| crystal | symmetry | system | method | DOS near EF (about ±0.2 eV) [states/eV per atom] | E(ε) − E(0) [meV atom⁻¹] | average of the two in-plane principal stresses (tension taken as positive) [GPa] |
|---|---|---|---|---|---|---|
| Ti3Pd5 | P4/mmm | +3% equibiaxial strain in (001), other strain components zero | r2SCAN | 0.626 | 31.06 | 10.02 |